Within LAK on r2SCAN geometries, an O atom (bonded to 1 Ga and 2 Zn; 3.06 Å from the defect) at an O vacancy (charge 0; the missing O was bonded to 1 Ga and 2 Zn; nearest metals Ga at 1.6 Å, Zn at 1.7 Å, Zn at 2.4 Å, Zn at 2.8 Å and Zn at 2.8 Å) in amorphous Ga-Zn oxide (Ga:Zn = 1:5) (remark: such values missed their lab check; a learned potential made the glass; the sign means little, as η is near 1) is found to have a C_Q (e²qQ/h) of ¹⁷O of -3.10 MHz.

Within r2SCAN, an O atom (bonded to 2 In and 1 Zn; 3.01 Å from the defect) at an O vacancy holding two H (charge +2; as one H on metal and a hydroxyl; the missing O was bonded to 2 In, 1 Ga and 1 Zn; nearest metals In at 2.0 Å, In at 2.2 Å, Ga at 2.2 Å, Zn at 2.9 Å and Ga at 3.4 Å) in amorphous In-Ga-Zn oxide (In:Ga:Zn = 3:1:2) (remark: such values missed their lab check; a learned potential made the glass) is found to have a C_Q (e²qQ/h) of ¹⁷O of 4.76 MHz and an electric field gradient asymmetry parameter of 0.65.

Within r2SCAN, an O atom (bonded to 3 Ga; 2.81 Å from the defect) at interstitial H (charge -1; as H on metal; nearest metals Ga at 1.6 Å, Ga at 2.4 Å, Ga at 2.6 Å, Ga at 2.9 Å and Ga at 2.9 Å) in Ga2O3 with an amorphous structure (remark: such values missed their lab check; a learned potential made the glass; the structure isn't a minimum in HSE06; usually not the lowest form at this charge) is found to have a C_Q (e²qQ/h) of ¹⁷O of 5.96 MHz and an electric field gradient asymmetry parameter of 0.32.

An O atom (bonded to 1 In, 1 Ga and 2 Zn; 2.61 Å from the defect) at an O vacancy holding one H (charge -1; as H on metal; the missing O was bonded to 2 In and 1 Ga; nearest metals In at 1.9 Å, Ga at 1.9 Å, In at 2.1 Å, Zn at 3.9 Å and Zn at 3.9 Å) in amorphous InGaZnO4 of low density (5.53 g/cm³) was studied in LAK on r2SCAN geometries (remark: such values missed their lab check; a learned potential made the glass; metals trap two of the electrons, and in HSE06 such forms are almost never as stable as charge +1), where its C_Q (e²qQ/h) of ¹⁷O equals 2.17 MHz.

Within r2SCAN, an O atom (bonded to 1 In and 2 Ga at 1.84 to 2.10 Å) in amorphous indium-gallium oxide (2:1 In:Ga) (non-defective cell, melt-quench realization 1) (remark: such values missed their lab check; a learned potential made the glass) is found to have a C_Q (e²qQ/h) of ¹⁷O of 4.32 MHz and an electric field gradient asymmetry parameter of 0.15.

Within HSE06 on r2SCAN geometries, an O atom (bonded to 2 Ga and 1 Zn at 1.82 to 1.98 Å) (the higher in coupling of 2 such) in amorphous gallium-zinc oxide (1:2 Ga:Zn) (non-defective cell, melt-quench realization 1) (remark: such values missed their lab check; a learned potential made the glass) is found to have a C_Q (e²qQ/h) of ¹⁷O of 6.27 MHz.

Within LAK on r2SCAN geometries, an O atom (bonded to 2 In and 2 Ga at 1.89 to 2.26 Å) in amorphous indium-gallium oxide (1:1 In:Ga) (non-defective cell, melt-quench realization 4) (remark: such values missed their lab check; a learned potential made the glass) is found to have a C_Q (e²qQ/h) of ¹⁷O of 2.00 MHz.

An O atom (bonded to 4 In; 3.11 Å from the defect) at interstitial H (charge -1; as a hydroxyl; nearest metals Ga at 2.4 Å, In at 2.6 Å, In at 2.7 Å, In at 2.8 Å and In at 3.2 Å) in amorphous In-Ga-Zn oxide (In:Ga:Zn = 4:1:1) was studied in LAK on r2SCAN geometries (remark: such values missed their lab check; a learned potential made the glass; metals trap two of the electrons, and in HSE06 such forms are almost never as stable as charge +1; includes a lasting rearrangement of the glass), where its C_Q (e²qQ/h) of ¹⁷O equals 2.47 MHz.

An O atom (bonded to 1 In and 2 Ga; 2.33 Å from the defect) at interstitial H (charge +1; as a hydroxyl; nearest metals Ga at 2.5 Å, In at 2.7 Å, Ga at 2.8 Å, Zn at 2.8 Å and In at 2.9 Å) in In-Ga-Zn oxide (amorphous, 2:2:1 metal atomic ratio) was studied in HSE06 on r2SCAN geometries (remark: such values missed their lab check; a learned potential made the glass; the sign means little, as η is near 1), where its C_Q (e²qQ/h) of ¹⁷O equals -5.06 MHz.

An O atom (bonded to 2 In and 1 Ga; to 4 In without the defect; 3.06 Å from the defect) at interstitial H (charge +1; as a hydroxyl; nearest metals In at 2.5 Å, In at 2.8 Å, In at 2.9 Å, In at 3.1 Å and In at 3.1 Å) in In-Ga-Zn oxide (amorphous, 3:1:1 metal atomic ratio) was studied in r2SCAN (remark: such values missed their lab check; a learned potential made the glass), where its C_Q (e²qQ/h) of ¹⁷O equals -3.77 MHz and its electric field gradient asymmetry parameter equals 0.84.

An O atom (bonded to 4 In and 1 Zn; 2.96 Å from the defect) at interstitial H (charge +1; as a hydroxyl; nearest metals In at 2.4 Å, Zn at 2.5 Å, In at 2.6 Å, Zn at 2.9 Å and In at 3.2 Å) in amorphous In-Zn oxide (In:Zn = 5:1) was studied in HSE06 on r2SCAN geometries (remark: such values missed their lab check; a learned potential made the glass), where its C_Q (e²qQ/h) of ¹⁷O equals 1.06 MHz.

Within LAK on r2SCAN geometries, an O atom (bonded to 4 In at 2.17 to 2.26 Å) in In-Ga-Zn oxide (amorphous, 2:1:1 metal atomic ratio) (non-defective cell, melt-quench realization 3) (remark: such values missed their lab check; a learned potential made the glass) is found to have a C_Q (e²qQ/h) of ¹⁷O of 2.35 MHz.

Within HSE06 on r2SCAN geometries, an O atom (bonded to 2 In and 2 Zn; 2.59 Å from the defect) at an O vacancy holding one H (charge +1; as H on metal; the missing O was bonded to 2 In and 2 Zn; nearest metals Zn at 1.8 Å, In at 2.1 Å, In at 2.3 Å, Zn at 2.5 Å and In at 3.1 Å) in In-Ga-Zn oxide (amorphous, 1:1:2 metal atomic ratio) (remark: such values missed their lab check; a learned potential made the glass) is found to have a C_Q (e²qQ/h) of ¹⁷O of 1.56 MHz.

An O atom (bonded to 3 Ga; 3.50 Å from the defect) at interstitial H (charge +1; as a hydroxyl; nearest metals Ga at 2.4 Å, Zn at 2.5 Å, Ga at 2.7 Å, Ga at 2.8 Å and Zn at 2.8 Å) in amorphous Ga-Zn oxide (Ga:Zn = 2:1) was studied in r2SCAN (remark: such values missed their lab check; a learned potential made the glass), where its C_Q (e²qQ/h) of ¹⁷O equals 5.44 MHz and its electric field gradient asymmetry parameter equals 0.60.

An O atom (bonded to 2 Ga and 1 Zn; 2.91 Å from the defect) at an O vacancy holding one H (charge +1; as H on metal; the missing O was bonded to 1 In, 1 Ga and 1 Zn; nearest metals Ga at 1.8 Å, In at 2.1 Å, Zn at 2.5 Å, Ga at 2.8 Å and Zn at 3.4 Å) in In-Ga-Zn oxide (amorphous, 1:2:1 metal atomic ratio) was studied in HSE06 on r2SCAN geometries (remark: such values missed their lab check; a learned potential made the glass), where its C_Q (e²qQ/h) of ¹⁷O equals 5.37 MHz.

An O atom (bonded to 3 In and 2 Zn; 3.43 Å from the defect) at an O vacancy holding two H (charge +2; as one H on metal and a hydroxyl; the missing O was bonded to 2 In and 2 Zn; nearest metals Zn at 2.0 Å, In at 2.1 Å, In at 2.6 Å, Zn at 3.0 Å and Zn at 3.0 Å) in amorphous indium-zinc oxide (1:2 In:Zn) was studied in r2SCAN (remark: such values missed their lab check; a learned potential made the glass), where its C_Q (e²qQ/h) of ¹⁷O equals -1.60 MHz and its electric field gradient asymmetry parameter equals 0.51.

Within LAK on r2SCAN geometries, an O atom (bonded to 1 In and 3 Zn; 3.71 Å from the defect) at interstitial H (charge +1; as a hydroxyl; nearest metals Zn at 2.3 Å, Zn at 2.5 Å, Zn at 2.5 Å, In at 2.6 Å and Ga at 2.7 Å) in In-Ga-Zn oxide (amorphous, 1:1:4 metal atomic ratio) (remark: such values missed their lab check; a learned potential made the glass) is found to have a C_Q (e²qQ/h) of ¹⁷O of 3.04 MHz.

Within HSE06 on r2SCAN geometries, an O atom (bonded to 2 In and 1 Zn; to 3 In and 1 Zn without the defect; 3.85 Å from the defect) at an O vacancy holding two H (charge 0; as two H on metals; the missing O was bonded to 2 In and 1 Zn; nearest metals Zn at 1.9 Å, In at 2.0 Å, In at 2.1 Å, In at 3.1 Å and In at 3.4 Å) in amorphous In-Zn oxide (In:Zn = 1:1) (remark: such values missed their lab check; a learned potential made the glass; includes a lasting rearrangement of the glass) is found to have a C_Q (e²qQ/h) of ¹⁷O of -3.62 MHz.

An O atom (bonded to 1 In and 2 Ga at 1.81 to 2.12 Å) in In-Ga-Zn oxide (amorphous, 1:4:1 metal atomic ratio) (non-defective cell, melt-quench realization 2) was studied in HSE06 on r2SCAN geometries (remark: such values missed their lab check; a learned potential made the glass), where its C_Q (e²qQ/h) of ¹⁷O equals 5.53 MHz.

Within HSE06 on r2SCAN geometries, an O atom (bonded to 1 Ga and 3 Zn; 2.95 Å from the defect) at interstitial H (charge -1; as H on metal; nearest metals Zn at 1.6 Å, Zn at 1.9 Å, Ga at 2.2 Å, Ga at 3.0 Å and Ga at 3.1 Å) in amorphous gallium-zinc oxide (1:1 Ga:Zn) (remark: such values missed their lab check; a learned potential made the glass; usually not the lowest form at this charge) is found to have a C_Q (e²qQ/h) of ¹⁷O of -3.82 MHz.

Within HSE06 on r2SCAN geometries, an O atom (bonded to 1 In and 3 Zn; 2.77 Å from the defect) at an O vacancy holding one H (charge -1; as H on metal; the missing O was bonded to 3 In and 1 Zn; nearest metals In at 1.9 Å, Zn at 2.3 Å, In at 2.3 Å, In at 2.5 Å and In at 3.7 Å) in In-Ga-Zn oxide (amorphous, 5:1:3 metal atomic ratio) (remark: such values missed their lab check; a learned potential made the glass; it may ionize in a larger cell; metals trap two of the electrons, and in HSE06 such forms are almost never as stable as charge +1) is found to have a C_Q (e²qQ/h) of ¹⁷O of 3.01 MHz.

Within HSE06 on r2SCAN geometries, an O atom (bonded to 4 In; 2.95 Å from the defect) at an O vacancy (charge +2; the missing O was bonded to 4 In; nearest metals In at 2.0 Å, In at 2.4 Å, In at 2.5 Å, In at 2.7 Å and In at 3.2 Å) in In2O3 with an amorphous structure (remark: such values missed their lab check; a learned potential made the glass; includes a lasting rearrangement of the glass) is found to have a C_Q (e²qQ/h) of ¹⁷O of -2.09 MHz.

Within r2SCAN, an O atom (bonded to 3 Ga; 3.63 Å from the defect) at interstitial H (charge -1; as a hydroxyl; nearest metals Zn at 2.4 Å, In at 2.7 Å, In at 2.8 Å, Ga at 2.8 Å and Ga at 3.0 Å) in In-Ga-Zn oxide (amorphous, 1:3:2 metal atomic ratio) (remark: such values missed their lab check; a learned potential made the glass; it may ionize in a larger cell; metals trap two of the electrons, and in HSE06 such forms are almost never as stable as charge +1) is found to have a C_Q (e²qQ/h) of ¹⁷O of 3.92 MHz and an electric field gradient asymmetry parameter of 0.17.

Within r2SCAN, an O atom (bonded to 3 Zn; 2.78 Å from the defect) at interstitial H (charge -1; as a hydroxyl; nearest metals In at 2.6 Å, In at 2.6 Å, Zn at 2.7 Å, Zn at 2.8 Å and Zn at 3.0 Å) in In-Ga-Zn oxide (amorphous, 2:1:2 metal atomic ratio) (remark: such values missed their lab check; a learned potential made the glass; it may ionize in a larger cell; metals trap two of the electrons, and in HSE06 such forms are almost never as stable as charge +1; includes a lasting rearrangement of the glass) is found to have a C_Q (e²qQ/h) of ¹⁷O of 3.11 MHz and an electric field gradient asymmetry parameter of 0.35.